compound; system; functional; remark; min. O-In bond distance [Å]; longest O–In bond length [Å]; O(surface)-Mo(adsorbate) bond distance [Å]
clean (111) facet of bixbyite-structured In2O3; "surface O atom (bonded to 2 In, and to Mo of the adsorbate; 0.3 Å above the adsorbate-free surface's top heavy atom) beside intact adsorbed MoF6, areal coverage of 0.56 per square nanometer"; r2SCAN+rVV10; "partly dissociated, with a bond stretched by over 18%; at best metastable, as a reacted form is lower; a bond of the surface opens"; 2.32; 2.41; 1.82